Calculations on MgPtGa6 (C2/m) with DFT-r2SCAN yield an imaginary part of the dielectric constant due to interband transitions at 3 eV of 15 and an imaginary part of the dielectric constant due to interband transitions at 5 eV of 4.4.